{"compound": "ordered Sn0.5Si0.5O2", "space_group": "#3", "method": "PBEsol", "frequency of the lowest Γ-point optical mode (negative values denote imaginary frequencies) [cm⁻¹]": 62.21, "⟨ε∞⟩": 3.258, "directionally averaged long-wavelength refractive index": 1.805}
{"compound": "FeCoPdNi", "space_group": "#47", "method": "PET-OMat-S (machine-learned potential)", "frequency of the lowest Γ-point optical mode (negative values denote imaginary frequencies) [cm⁻¹]": 136.8}
{"compound": "PbSi3C4", "space_group": "#156", "system": "uniaxial strain ∥ [11-20]: -0.75%", "method": "PBE", "frequency of the lowest Γ-point optical mode (negative values denote imaginary frequencies) [cm⁻¹]": 90.08}
{"compound": "MgZn3O4", "space_group": "Amm2", "system": "-1.2% uniaxial strain along [010]", "method": "PBEsol", "frequency of the lowest Γ-point optical mode (negative values denote imaginary frequencies) [cm⁻¹]": 82.90}